C interstitial near the nitrided SiO₂/4H-SiC interface on the polar faces, 5.6 Å into the amorphous SiO2 from interface 1, the Si face, (0001), of 4H-SiC against nitrided SiO2, bonded to 1 O + 1 Si at charge +2, bonded to 1 O + 2 Si at charge -1 / TASK (remark: one site in one model; shallow levels aren't counted; includes a wider rearrangement of the stack) / energetically favored charge state across the whole 4H-SiC bandgap 0.00 e